First-principles data

ordered Nb0.5Ta0.5C in P4/mmm was studied in DFT (PBE), where its average DOS within approximately ±0.2 eV of the Fermi level equals 0.338 states/eV per atom and its average v_F equals 8.470 10⁵ m/s.
Within hybrid DFT (HSE06), HfSSe in P3m1 (+2% uniaxial strain parallel to [11-20]) is found to have a calculated minimum direct band gap of 2.235 eV.
Within DFT (PBEsol), the sodium zinc arsenide NaZnAs in P4/nmm (+2.25% biaxial strain parallel to (001)) is found to have a calculated E_gap of 0.31 eV.
wurtzite CdS (+2% uniaxial strain parallel to [11-20]) was studied in Stillinger-Weber (force field), where its E_strained − E_unstrained equals 3.149 meV per atom and its applied uniaxial stress (σ > 0 for tension) equals 2.018 GPa.